{"formula": "hydroxylated monoclinic HfO2(-111), with 2.3 terminal OH and 2.3 bridging OH per nm²", "case": "band of the antisymmetric Hf-O stretch of O bonded to three Hf (mixed with the skeletal bend at Hf bonded to seven O; one mode per cell) at the reacting site after the step O-H* + HfI4 → O-HfI3* + HI, 1.3 nm² cell", "xc": "DFT (PBEsol)", "remark": "such values missed their lab check in r2SCAN+rVV10; the product may have lower forms", "harmonic frequency ω [cm-1]": 656}
{"formula": "GeH4 on the hydroxylated (111) surface of cubic bixbyite Y2O3, 3.1 bridging OH nm⁻²", "case": "adsorbed as the whole molecule, 0.52 per square nanometre", "xc": "r²SCAN+rVV10", "q_ads (Bader, net) [e]": -0.01, "vacuum level shift upon adsorption [eV]": -0.10}
{"formula": "CHCHCH adsorbed on the Si-terminated C54 TiSi2(111) surface", "xc": "r²SCAN+rVV10//rev-vdW-DF2", "remark": "the same calculation in rev-vdW-DF2 missed its lab check", "E_f (vs. CH4(g), H2(g)) [eV]": 3.36}
{"formula": "amorphous La2O3 on amorphous HfO2", "case": "model's 19 Hf atoms bonded to seven O in the amorphous HfO2 in a stack", "xc": "PBEsol on HSE06 geometries", "remark": "atoms' shifts narrowly missed their lab check; one small model of the interface; the frozen core made Hf's shifts 21% too large in test molecules", "average initial-state binding-energy shift ΔEB of the Hf 4f level from its mean in the interior of the amorphous HfO2 [eV]": 0.03, "lowest initial-state contribution to the hafnium 4f chemical shift from the mean peak position inside the amorphous HfO2 [eV]": -0.45, "highest initial-state contribution to the hafnium 4f binding-energy shift relative to the mean line inside the a-HfO2 [eV]": 0.54}
{"formula": "AlV2C", "sg": "P6_3/mmc", "case": "vacancy-mediated Ru diffusion, substituting for Al, as a complex with a vacant Al site", "xc": "optB86b-vdW on r²SCAN geometries", "remark": "not checked against measurements", "solute–vacancy binding enthalpy at 0 K (positive when the pair is bound) [eV]": -0.06}
{"formula": "a-In-Ga-O with an In:Ga atomic ratio of 2:1", "xc": "r2SCAN meta-GGA", "remark": "a learned potential made the glass", "high-frequency dielectric constant": 4.22, "density [g/cm³]": 6.44}
{"formula": "gaseous SnMe3(O2CH)", "case": "name: (formato)trimethyltin", "xc": "binary-encounter-Bethe (BEB) theory on Hartree-Fock orbitals with an ωB97M-V threshold", "remark": "not checked against measurements", "total electron-impact ionization cross section Q_ion(12 eV) [Å²]": 0.389, "total electron-impact ionization cross section Q_ion(15 eV) [Å²]": 1.54, "total electron-impact ionization cross section Q_ion(20 eV) [Å²]": 5.13, "total electron-impact ionization cross section Q_ion(30 eV) [Å²]": 10.6, "total electron-impact ionization cross section Q_ion(50 eV) [Å²]": 15.4, "total electron-impact ionization cross section Q_ion(70 eV) [Å²]": 16.5}
{"formula": "bond scission of adsorbed CH2NH2 that gives CH2NH* and H* on iridium (111)", "xc": "harmonic transition-state theory on rev-vdW-DF2", "remark": "this method missed its lab check on barriers", "log10 k_fwd (s⁻¹) at 200 °C": 1.9, "log10 k_fwd (s⁻¹) at 300 °C": 3.9, "log10 k_fwd (s⁻¹) at 400 °C": 5.3, "log10 of the site-normalized backward rate constant in s⁻¹ at unit coverages, 300 °C": 4.1}
{"formula": "gaseous SiCl2(OEt)", "case": "name: dichloro(ethoxo)silicon", "xc": "binary-encounter-Bethe (BEB) theory on Hartree-Fock orbitals with an ωB97M-V threshold", "remark": "not checked against measurements", "peak electron-impact total ionization cross section (TICS) [Å²]": 15.1, "E(σ_max) for electron-impact ionization [eV]": 76}
{"formula": "Br2 on amorphous Al2O3 with 7.2 OH/nm²", "case": "adsorbed as the whole molecule, 0.90 per square nanometre", "xc": "r²SCAN+rVV10", "remark": "one small patch, and a learned potential made the glass; the surface is metastable, as it has a lower form; a bond of the surface opens", "q_ads (Bader, net) [e]": -0.17, "vacuum level shift upon adsorption [eV]": 0.33}
{"formula": "bare W(110) surface", "case": "MoF6 adsorbed on a full inhibitor layer of trimethoxy(propyl)silane (bound by Si(nPr)(OMe)3 → SiC5H13O2* + CH2O* + ½ H2; 2.0 per nm²), in-plane cell area 1.48 nm²", "xc": "transition-state theory on rev-vdW-DF2//r²SCAN+rVV10", "remark": "not checked against measurements; the adsorbed precursor is ionized, so this holds only at about one per cell; with estimated vibrations", "Arrhenius activation energy for molecular desorption (400 °C) [eV]": 1.76, "log10[k_des,mol (s⁻¹)] at 250 °C": -1.6, "log10[k_des,mol (s⁻¹)] at 400 °C": 2.2, "log10[k_des,mol (s⁻¹)] at 550 °C": 4.6}
{"formula": "Dy2O3", "sg": "Ia-3", "case": "W-on-Dy substitution, Wyckoff site 8a, coordination number 6 with O ligands, mean distance 2.28 Å, each chemical potential equal to the energy per atom of the pure element", "xc": "rev-vdW-DF2 with HSE06 band edges", "remark": "the guest's 4f shell is frozen; not checked against measurements", "midgap formation energy [eV]": 3.97, "favored charge state for the Fermi level at the gap center [e]": 3}